Simulation summary

InTiAlP<sub>3</sub> (P3m1, #156); RPBE (remark: doubtful: it includes the strain energy of another functional's geometry); ΔE<sub>f</sub> -0.4 eV/atom
AuSn<sub>3</sub> (Pm-3m, #221); PBE; ΔE<sub>f</sub> 0.0 eV/atom
NiPtAl (I4mm, #107); r²SCAN (remark: doubtful: it includes the strain energy of another functional's geometry); ΔE<sub>f</sub> -0.7 eV/atom
antiperovskite Ti<sub>3</sub>AlC; LDA; ΔE<sub>f</sub> -0.7 eV/atom
TaCo2Al (P4/mmm); LDA; ΔE<sub>f</sub> -0.5 eV/atom
Sc<sub>2</sub>InYN<sub>4</sub> (R-3m, #166); PBE; ΔE<sub>f</sub> -1.5 eV/atom
YScInN3 (I4mm); optB88-vdW (remark: doubtful: it includes the strain energy of another functional's geometry); ΔE<sub>f</sub> -1.3 eV/atom
sulvanite-type Cu<sub>3</sub>TaTe<sub>4</sub>; LDA; ΔE<sub>f</sub> -0.2 eV/atom
ordered Cs<sub>0.25</sub>Na<sub>0.75</sub>Cl (Pm-3m, #221); PBEsol; ΔE<sub>f</sub> -1.7 eV/atom
ordered Ta<sub>0.5</sub>Nb<sub>0.5</sub>C (P-3m1, #164); LDA (remark: doubtful: it includes the strain energy of another functional's geometry); ΔE<sub>f</sub> -0.3 eV/atom
AlB<sub>3</sub>P<sub>4</sub> (P-43m, #215); PET-OMAD-S (machine-learned potential); ΔE<sub>f</sub> -0.2 eV/atom
ordered In<sub>0.5</sub>Ga<sub>0.25</sub>Al<sub>0.25</sub>N (P-42m, #111); LDA; ΔE<sub>f</sub> -0.6 eV/atom
RhCuAl (F-43m, #216); LDA; ΔE<sub>f</sub> -0.1 eV/atom
AgCuIn<sub>3</sub> (P3m1, #156); AM05 (remark: doubtful: it includes the strain energy of another functional's geometry); ΔE<sub>f</sub> 0.0 eV/atom
Mo3Al (Immm); PBEsol; ΔE<sub>f</sub> -0.1 eV/atom
Pt<sub>3</sub>Cu (P-6m2, #187); PET-OMAD-S (machine-learned potential); ΔE<sub>f</sub> 0.0 eV/atom